First-principles data

With LAK on r²SCAN geometries, we obtain for an O atom (bonded to 3 In and 1 Ga; 2.81 Å from the defect) at an O vacancy holding one H (charge +1; as H on metal; the missing O was bonded to 2 In and 1 Ga; nearest metals Ga at 1.9 Å, In at 2.3 Å, In at 2.6 Å, In at 3.2 Å and In at 3.4 Å) in non-crystalline In-Ga oxide of metal composition In:Ga = 2:1 (remark: such values missed their lab check; a learned potential made the glass) a quadrupole coupling C_Q of ¹⁷O of 1.56 MHz.

Calculations on NMe3 adsorbed on bare monoclinic HfO2(-111) (not dissociated, surface concentration 0.76E14 cm-2) with r²SCAN+rVV10 yield a deformation energy of the surface of 0.33 eV, a deformation energy of the adsorbate of 0.07 eV, an interaction energy of the deformed adsorbate and surface of -1.94 eV and a nonlocal dispersion term of the adsorption energy of -0.46 eV.

With rev-vdW-DF2, we obtain for CH₃* on Al/Ru-terminated RuAl(110) (surface cell area 1.01 nm²) a work function (1.0 per nm²) of 4.64 eV, a mean Bader charge per adsorbate (1.0 per nm²) of -0.50 e, a work function (3.9 per nm²) of 3.92 eV, a mean Bader charge per adsorbate (3.9 per nm²) of -0.52 e, a work function (5.9 per nm²) of 3.91 eV and a mean Bader charge per adsorbate (5.9 per nm²) of -0.38 e.

With r²SCAN ΔSCF, we obtain for a Zn atom (neighbours O at 1.98, 1.98 and 2.05 Å; H at 1.63 Å; nearest metal In at 3.16 Å; 1.63 Å from the defect) at an O vacancy holding two H (charge +2; as one H on metal and a hydroxyl; the missing O was bonded to 2 In and 1 Zn; nearest metals Zn at 1.9 Å, In at 2.3 Å, In at 2.5 Å, Zn at 2.7 Å and In at 3.4 Å) in non-crystalline In-Zn oxide of metal composition In:Zn = 5:1 (remark: not checked against measurements; a learned potential made the glass; without the cell's charged background, about 0.2 eV higher per unit of positive charge) a core-level Zn 2p binding-energy shift (relative to its element's mean in the defect-free film) of 0.36 eV.

With DFT (PBEsol), we obtain for the band of the antisymmetric C-H stretch of CH3 bonded to Si (6 modes per cell) at the reacting site before the step O-SiMe3* + ZnEt2 → O-ZnEt* + SiMe3Et (earlier: SiMe3(NMe2) binds at O-H and loses NMe2 as HNMe2) on OH-terminated α-Al₂O₃(0001) with 15.3 bridging OH nm⁻² (cell area 1.4 nm²) a mean length of the stretching bonds of 1.105 Å.

Calculations on the gas-phase ligand exchange HfI4 + GeH4 → HfHI3 + GeH3I with PW6B95-D3(BJ)//ωB97X-D3(BJ) (remark: not checked against measurements; the saddle lies below the separated products) yield an activation enthalpy at 298 K (from separated reactants, singlet path) of 106.7 kJ/mol.

With r2SCAN meta-GGA, we obtain for an H atom (neighbours In at 1.89 Å (which has 4 O), In at 1.90 Å (4 O); nearest O at 2.74 and 2.79 Å) at an O vacancy holding one H (charge -1; as H on metal; the missing O was bonded to 3 In; nearest metals In at 1.8 Å, In at 2.3 Å, In at 2.5 Å, Zn at 2.9 Å and Ga at 3.0 Å) in amorphous In-Ga-Zn oxide (In:Ga:Zn = 2:3:1) (remark: such values missed their lab check, which had only other elements; a learned potential made the glass; metals trap two of the electrons, and in HSE06 such forms are almost never as stable as charge +1) a quadrupole coupling C_Q of ²H of 0.052 MHz and a field-gradient asymmetry η of 0.44.

Calculations on Ga_Si–P_Si in α-quartz SiO₂ (charge +1, spin 1/2, about C1 symmetry, nucleus: Si with 4 O at 1.59 to 1.69 Å, 1.69 Å from the atom with the most spin) with r²SCAN on HSE06 geometries (remark: HSE06, which gave the structure, may spread the hole too far) yield a net spin on the atom (in its Voronoi cell) of -0.015 electrons.

With HSE06 on r²SCAN+rVV10 geometries, we obtain for Y,W-codoped polar orthorhombic HfO₂ (Pca2₁) with 12.5% Y and 6.25% W on the cation sites (no applied stress, one quasirandom Hf₂₆Y₄W₂O₆₄ supercell, single-domain homogeneous reversal, Pbcm-mediated, O crossing from one side of the cation planes to the other) a calculated band gap (at the transition state) of 3.52 eV.

With r²SCAN ΔSCF on r²SCAN+rVV10 geometries, we obtain for a surface N atom (bonded to 3 Al, and to C of the adsorbate; level with the adsorbate-free surface's top heavy atom; one of 2 alike) beside reacted hexafluoroacetylacetone (enol) (split into C5H2F5O2 (on Al and N) and F (on Al)) on bare AlN(10-10) (coverage 1.08 per nm²) (remark: its lab check passed, but had no case like this; other products may be lower) a core-level N 1s binding energy (from the vacuum level of the adsorbate-free surface, calibrated to one measured line) of 402.57 eV, a core-level N 1s binding-energy shift (relative to the substrate's own line) of 1.46 eV, an initial-state part of the N 1s shift (relative to the substrate's own line) of 1.02 eV and a final-state (screening) part of the N 1s shift (relative to the substrate's own line) of 0.44 eV.

With TASK, we obtain for substitutional silicon (Si_Hf) near the interface in an amorphous HfO₂-on-SiO₂ stack, both layers amorphous (distance to interface 2 = 0.3 Å, in a-HfO₂, O coordination number 7) (remark: one site in one model; shallow levels aren't counted) a stable charge with the Fermi level at the VBM of amorphous HfO2 of 2 e and a stable charge with the Fermi level at the CBM of amorphous HfO2 of -2 e.

With r2SCAN meta-GGA, we obtain for Sc migration by the vacancy mechanism in NbB2 (space group P6/mmm) (on Nb's site, paired with a vacancy of Nb) (remark: this method missed its lab check; the ideal crystal is unstable in this method) an activation energy of diffusion at a fixed vacancy concentration of 6.13 eV.

With LAK on r²SCAN geometries, we obtain for a Ga atom (bonded to 5 O; 3.66 Å from the defect) at interstitial H (charge +1; as a hydroxyl; nearest metals In at 2.7 Å, In at 2.7 Å, In at 2.7 Å, In at 3.2 Å and In at 3.2 Å) in amorphous In-Ga-Zn oxide (In:Ga:Zn = 10:1:1) (remark: such values missed their lab check; a learned potential made the glass; the structure isn't a minimum in HSE06; the sign means little, as η is near 1) a quadrupole coupling C_Q of ⁷¹Ga of -15.6 MHz.

With harmonic transition-state theory on optB88-vdW//rev-vdW-DF2, we obtain for the conversion of adsorbed CpIr(cod) into adsorbed CpIr(cyclo[CH₂CH₂CHCHCH₂CHCHCH]) plus adsorbed H on iridium (100) (cod: 1,5-cyclooctadiene) (remark: the same calculation in rev-vdW-DF2 missed its lab check on barriers) a log10 of the forward rate constant in s⁻¹ (200 °C) of 6.7, a log10 of the forward rate constant in s⁻¹ (300 °C) of 7.7, a log10 of the forward rate constant in s⁻¹ (400 °C) of 8.4 and a log10 of the reaction probability per collision from the gas (300 °C) of 0.0.

Calculations on the reaction CH3C(CH3)CH3* → CH3C(CH2)CH3* + H* on Si-terminated tetragonal WSi2(112) precovered with 14.5 Si per nm² (1.24 nm² cell) with RPBE//rev-vdW-DF2 (remark: the surface itself rearranges; the layer rearranges into a lower form than its reference; an adsorbed state may be short-lived; the search may have missed a lower arrangement of the layer) yield an activation barrier from the adsorbed reactant of 1.81 eV.

With r²SCAN on HSE06 geometries, we obtain for As_Ga–Ga_As in GaAs (charge +1, spin 1/2, about Cs symmetry, nucleus: As with 4 Ga at 2.45 to 2.46 Å, 8.0 Å from the atom with the most spin, mean of 2 alike) (remark: probably depends on the cell's size; sensitive to the k-mesh; rough, as it's sensitive to the k-mesh) a quadrupole coupling eQVzz/h of ⁷⁵As of -7.99 MHz.